Computed values

cubic Cu3CaO4 [Pm-3n] by HSE06 -> theoretical min. direct gap 2.79 eV
monoclinic PaAu2K2Te4 [C2/m] by HSE06 -> theoretical min. direct gap 1.38 eV